rock-salt CdS (Fm-3m) by revPBE+D3(BJ) => ΔE relative to the WZ phase -14.60 meV per atom
β-beryllium monoxide by PBE+D3(BJ) => ΔE relative to the WZ phase 19.52 meV per atom
B1 zinc monoxide by revTPSS => ΔE relative to the WZ phase 33.91 meV per atom